Calculated properties

hydroxylated monoclinic HfO2(001), with 7.6 bridging OH per nm², then modified (added HCl: 0.9 per nm²), recoil ejection of Cl from the surface, 1.06 nm² slab at 0 K, outermost Cl launched along the outward normal, 1 bond to substrate Hf; r2SCAN; pre-recoil Cl–Hf bond distance between the kicked species and the surface 2.62 Å; net Bader charge of the kicked chlorine atom prior to recoil -0.74 e; average QTAIM charge of the Hf atoms directly bonded to it before the impulse 2.63 e